Calculated properties

r2SCAN+rVV10 run on C10H22O4 (P2_1/c) finished: electron effective mass along [101] = 2.1 m₀, b-axis electron effective mass = 4.2 m₀, electron effective mass at 9° from [10−1] = 7.1 m₀